Simulation summary

| Formula | Functional | r_Pt–N (new bond in product 1) [Å] | BO_Mayer(Pt–N) of the new bond in product 1 | q_Pt (Hirshfeld, product 1) [e] | H-Cl bond length in the second product (bond formed by the reaction) [Å] | MBO of the newly formed H–Cl bond in product 2 |
|---|---|---|---|---|---|---|
| gas-phase reaction of PtCl2(CO)2 with (CH3)3CNH2 to form Pt((CH3)3CNH)Cl(CO)2 by proton transfer and HCl elimination | ωB97X-D3(BJ) | 2.00 | 0.81 | 0.35 | 1.28 | 0.99 |